Calculated properties

Formula  Symmetry  Functional  Result
LiMoO2(PO4)  Pbcn  r²SCAN  4d orbital population per Mo atom (occupied states) 3.4; occupied Mo 4d band center relative to the valence band maximum -4.39 eV; 3p orbital population per P atom (occupied states) 1.0; occupied P 3p band center relative to the valence band maximum -5.28 eV; 2p orbital population per O atom (occupied states) 4.9; occupied O 2p band center relative to the valence band maximum -2.83 eV
SrCaPdGa  Amm2  r²SCAN  4d orbital population per Pd atom (occupied states) 9.5; band center ε_4d − EF of occupied Pd states -3.14 eV; 4s orbital population per Ga atom (occupied states) 1.6; band center ε_4s − EF of occupied Ga states -6.14 eV; 4p orbital population per Ga atom (occupied states) 2.9; band center ε_4p − EF of occupied Ga states -1.79 eV
Zr2PdCu  Amm2  r²SCAN  4d orbital population per Zr atom (occupied states) 3.0; band center ε_4d − EF of occupied Zr states -2.09 eV; 4d orbital population per Pd atom (occupied states) 9.1; band center ε_4d − EF of occupied Pd states -4.16 eV; 3d orbital population per Cu atom (occupied states) 9.6; band center ε_3d − EF of occupied Cu states -3.54 eV
Y3RhPt2ZnSn2  Amm2  r²SCAN  3d orbital population per Zn atom (occupied states) 10; band center ε_3d − EF of occupied Zn states -7.03 eV; 5s orbital population per Sn atom (occupied states) 1.4; band center ε_5s − EF of occupied Sn states -7.88 eV; 5p orbital population per Sn atom (occupied states) 2.9; band center ε_5p − EF of occupied Sn states -3.04 eV
La5Ni2Sn  I4/mcm  r²SCAN  5s orbital population per Sn atom (occupied states) 1.3; band center ε_5s − EF of occupied Sn states -7.17 eV; 5p orbital population per Sn atom (occupied states) 3.0; band center ε_5p − EF of occupied Sn states -1.79 eV
SmB6O8[B(OH)3](OH)5  P-1  r2SCAN+rVV10  5d orbital population per Sm atom (occupied states) 1.1; occupied Sm 5d band center relative to the valence band maximum -2.99 eV; 1s orbital population per H atom (occupied states) 0.4; occupied H 1s band center relative to the valence band maximum -6.57 eV; 2p orbital population per B atom (occupied states) 1.1; occupied B 2p band center relative to the valence band maximum -5.24 eV
PdAu2Sn6  C2/m  r²SCAN  4d orbital population per Pd atom (occupied states) 9.3; band center ε_4d − EF of occupied Pd states -3.74 eV; 5d orbital population per Au atom (occupied states) 9.6; band center ε_5d − EF of occupied Au states -5.31 eV; 5s orbital population per Sn atom (occupied states) 1.6; band center ε_5s − EF of occupied Sn states -7.24 eV
NbNi9Sn2  P4/mmm  r²SCAN  4d orbital population per Nb atom (occupied states) 4.3; band center ε_4d − EF of occupied Nb states -3.76 eV; 3d orbital population per Ni atom (occupied states) 8.9; band center ε_3d − EF of occupied Ni states -2.21 eV; 5s orbital population per Sn atom (occupied states) 1.4; band center ε_5s − EF of occupied Sn states -8.88 eV
TaZnGaAl  I-4m2  r²SCAN  5d orbital population per Ta atom (occupied states) 4.5; band center ε_5d − EF of occupied Ta states -2.07 eV; 3d orbital population per Zn atom (occupied states) 9.9; band center ε_3d − EF of occupied Zn states -7.31 eV; 4s orbital population per Ga atom (occupied states) 1.1; band center ε_4s − EF of occupied Ga states -6.72 eV
Ti2FeAs  P21/m  r²SCAN  3d orbital population per Ti atom (occupied states) 3.0; band center ε_3d − EF of occupied Ti states -1.78 eV; 3d orbital population per Fe atom (occupied states) 6.8; band center ε_3d − EF of occupied Fe states -2.22 eV; 4s orbital population per As atom (occupied states) 1.6; band center ε_4s − EF of occupied As states -12.19 eV
Cs3Tl2InCl6  C2/m  r2SCAN+rVV10  5p orbital population per Cs atom (occupied states) 6.0; occupied Cs 5p band center relative to the valence band maximum -7.41 eV; 6s orbital population per Tl atom (occupied states) 1.9; occupied Tl 6s band center relative to the valence band maximum -3.59 eV; 6p orbital population per Tl atom (occupied states) 0.7; 5s orbital population per In atom (occupied states) 1.9
C11H18O3S2  P2_1  r2SCAN+rVV10  3p orbital population per S atom (occupied states) 4.0; occupied S 3p band center relative to the valence band maximum -2.32 eV
NaInGa2Br8  P-3  r2SCAN+rVV10  5s orbital population per In atom (occupied states) 2.0; occupied In 5s band center relative to the valence band maximum -1.77 eV; 5p orbital population per In atom (occupied states) 0.6; 4s orbital population per Ga atom (occupied states) 0.9; occupied Ga 4s band center relative to the valence band maximum -6.95 eV; 4p orbital population per Ga atom (occupied states) 1.6
LaAlTe3  Pnma  r2SCAN+rVV10  5p orbital population per Te atom (occupied states) 4.4; occupied Te 5p band center relative to the valence band maximum -2.30 eV
Na4Co7(PO4)6  Cm  r2SCAN+U  3d orbital population per Co atom (occupied states) 7.2; occupied Co 3d band center relative to the valence band maximum -2.92 eV; 3p orbital population per P atom (occupied states) 1.1; occupied P 3p band center relative to the valence band maximum -6.31 eV; 2p orbital population per O atom (occupied states) 5.1; occupied O 2p band center relative to the valence band maximum -4.11 eV
Y2Pd2Cu  C2/m  r²SCAN  4d orbital population per Y atom (occupied states) 2.0; band center ε_4d − EF of occupied Y states -2.27 eV; 4d orbital population per Pd atom (occupied states) 9.3; band center ε_4d − EF of occupied Pd states -3.25 eV; 3d orbital population per Cu atom (occupied states) 9.7; band center ε_3d − EF of occupied Cu states -3.11 eV
La2Ni6B  R-3m  r²SCAN  5d orbital population per La atom (occupied states) 2.6; band center ε_5d − EF of occupied La states -3.29 eV; 4f orbital population per La atom (occupied states) 0.3; band center ε_4f − EF of occupied La states -2.28 eV; 3d orbital population per Ni atom (occupied states) 8.9; band center ε_3d − EF of occupied Ni states -2.18 eV
ZrCuAuIn  F-43m  r²SCAN  4d orbital population per Zr atom (occupied states) 3.2; band center ε_4d − EF of occupied Zr states -2.96 eV; 3d orbital population per Cu atom (occupied states) 9.7; band center ε_3d − EF of occupied Cu states -3.55 eV; 5d orbital population per Au atom (occupied states) 9.5; band center ε_5d − EF of occupied Au states -5.91 eV
sillimanite-type lithium zinc fluorosulfate  -  r²SCAN  3d orbital population per Zn atom (occupied states) 10; occupied Zn 3d band center relative to the valence band maximum -3.83 eV; 3p orbital population per S atom (occupied states) 1.2; occupied S 3p band center relative to the valence band maximum -6.35 eV; 2p orbital population per O atom (occupied states) 5.0; occupied O 2p band center relative to the valence band maximum -3.10 eV
Nb2ZnIn  I4/mmm  r²SCAN  4d orbital population per Nb atom (occupied states) 4.4; band center ε_4d − EF of occupied Nb states -2.03 eV; 3d orbital population per Zn atom (occupied states) 9.9; band center ε_3d − EF of occupied Zn states -7.50 eV; 5s orbital population per In atom (occupied states) 1.1; band center ε_5s − EF of occupied In states -6.73 eV
ZrFeGa  Imma  r²SCAN  4d orbital population per Zr atom (occupied states) 3.1; band center ε_4d − EF of occupied Zr states -1.96 eV; 3d orbital population per Fe atom (occupied states) 6.7; band center ε_3d − EF of occupied Fe states -2.44 eV; 4s orbital population per Ga atom (occupied states) 1.1; band center ε_4s − EF of occupied Ga states -7.23 eV
YAg4Al2  I4/mmm  r²SCAN  4d orbital population per Y atom (occupied states) 2.2; band center ε_4d − EF of occupied Y states -2.46 eV; 4d orbital population per Ag atom (occupied states) 9.8; band center ε_4d − EF of occupied Ag states -5.50 eV; 3p orbital population per Al atom (occupied states) 2.7; band center ε_3p − EF of occupied Al states -3.50 eV
SrPd6As4  P-6m2  r²SCAN  4d orbital population per Pd atom (occupied states) 9.2; band center ε_4d − EF of occupied Pd states -3.36 eV; 4s orbital population per As atom (occupied states) 1.7; band center ε_4s − EF of occupied As states -11.63 eV; 4p orbital population per As atom (occupied states) 3.6; band center ε_4p − EF of occupied As states -4.13 eV
Sr2ZnSnS5  Cmc2_1  r²SCAN  3d orbital population per Zn atom (occupied states) 10; occupied Zn 3d band center relative to the valence band maximum -5.98 eV; 5s orbital population per Sn atom (occupied states) 1.2; occupied Sn 5s band center relative to the valence band maximum -7.83 eV; 5p orbital population per Sn atom (occupied states) 2.0; 3p orbital population per S atom (occupied states) 5.1
Pd8Al2Sn  Immm  r²SCAN  4d orbital population per Pd atom (occupied states) 9.4; band center ε_4d − EF of occupied Pd states -2.93 eV; 3p orbital population per Al atom (occupied states) 2.0; band center ε_3p − EF of occupied Al states -3.64 eV; 5s orbital population per Sn atom (occupied states) 1.3; band center ε_5s − EF of occupied Sn states -8.16 eV
CsTiBr4  C2/c  r2SCAN+U+rVV10  5p orbital population per Cs atom (occupied states) 6.0; occupied Cs 5p band center relative to the valence band maximum -7.44 eV; 3d orbital population per Ti atom (occupied states) 2.5; occupied Ti 3d band center relative to the valence band maximum -1.81 eV; 4p orbital population per Br atom (occupied states) 5.5; occupied Br 4p band center relative to the valence band maximum -2.17 eV
TaNbNi  Ima2  r²SCAN  5d orbital population per Ta atom (occupied states) 4.0; band center ε_5d − EF of occupied Ta states -2.17 eV; 4d orbital population per Nb atom (occupied states) 4.3; band center ε_4d − EF of occupied Nb states -2.16 eV; 3d orbital population per Ni atom (occupied states) 8.7; band center ε_3d − EF of occupied Ni states -2.79 eV
LaNi2Ga2  Fddd  r²SCAN  4s orbital population per Ga atom (occupied states) 1.2; band center ε_4s − EF of occupied Ga states -6.77 eV; 4p orbital population per Ga atom (occupied states) 2.3; band center ε_4p − EF of occupied Ga states -2.78 eV
ScCrRu2C  P4/mmm  r²SCAN  2p orbital population per C atom (occupied states) 3.3; band center ε_2p − EF of occupied C states -5.10 eV
LaTaRu  P4/nmm  r²SCAN  5d orbital population per La atom (occupied states) 2.3; band center ε_5d − EF of occupied La states -1.72 eV; 4f orbital population per La atom (occupied states) 0.1; band center ε_4f − EF of occupied La states -1.57 eV; 5d orbital population per Ta atom (occupied states) 3.8; band center ε_5d − EF of occupied Ta states -2.48 eV
ScPd5Te  P4/mmm  r²SCAN  3d orbital population per Sc atom (occupied states) 1.6; band center ε_3d − EF of occupied Sc states -3.08 eV; 4d orbital population per Pd atom (occupied states) 9.3; band center ε_4d − EF of occupied Pd states -3.27 eV; 5s orbital population per Te atom (occupied states) 1.7; band center ε_5s − EF of occupied Te states -12.92 eV
Hf4NiCuP2  Pm  r²SCAN  3p orbital population per P atom (occupied states) 3.8; band center ε_3p − EF of occupied P states -4.64 eV